4H-SiC, B–Mg defect pair (B_C–Mg_Si), 4H polytype, charge 0, spin 1/2, on the hexagonal site of Si and the quasi-cubic site of C, about C1 symmetry, nucleus: C with 4 Si at 1.88 to 1.89 Å, 2.9 Å from the atom with the most spin
functional: DFT-HSE06
remark: this charge is never the stable one
smallest-magnitude principal component of the carbon-13 HFC tensor: 5.26 MHz
¹³C hyperfine tensor eigenvalue with the second-largest absolute value: 5.47 MHz
¹³C hyperfine principal value Azz (largest in magnitude): 24.9 MHz
core spin-polarisation contribution to the ¹³C Fermi contact term: -7.11 MHz